With a mean-field microkinetic model on rev-vdW-DF2 (worse than guessing on published processes), we obtain for the Ru(DMBD)(CO)3/O2/CH3OH ABC-type thermal ALD process for Ru on Ru(0001) (doses: 10 Pa for 2 s then 100 Pa for 10 s then 100 Pa for 10 s, with 5 s purges, dmbd: 2,3-dimethylbutadiene) (remark: this model missed its lab check; the model has no sink for the precursor's carbon, so any that stays limits growth; no growth of Ru, with solid RuO2 favoured; that may be false, as this functional puts deposition too far uphill) a net Ru loading per cycle at T = 100 °C of 0.00 atoms/nm².